DFT results

crystal & case & theory & density of states within about 0.2 eV of the Fermi level [states/eV per atom] \\
\hline
Zr3Al & film with its surfaces parallel to the (111) planes, thickness ≈ 8 Å, Tl substituted for the outermost Al & DFT (r2SCAN) & 1.581 \\